Q: What does rev-vdW-DF2 give for (CH3Cl)2(Cl2) [P-1]?
A: The volume is 14.7 Å³/atom.

Q: What does r²SCAN give for Cu1 Ga1 Mn2 [#123]?
A: The volume is 13.7 Å³/atom.

Q: What does r2SCAN+U give for Mn7 O8 Sr1 [#156]?
A: The volume is 14.1 Å³/atom.

Task: estimate the r²SCAN result for Ge1 Ir5 Mo4 [#51].
Answer: volume 14.6 Å³/atom

Task: estimate the r²SCAN result for Ba1 Hf1 Sn1 Te5 [#11].
Answer: volume 37.5 Å³/atom

Q: What does r2SCAN+rVV10 give for Ge1 N2 S1 Si1 [#2]?
A: The volume is 14.9 Å³/atom.

Task: estimate the r2SCAN+rVV10 result for As1 B1 O6 Si1 [#1].
Answer: volume 10.8 Å³/atom

Task: estimate the r²SCAN result for Ge1 Mn2 Nb4 [#65].
Answer: volume 16.0 Å³/atom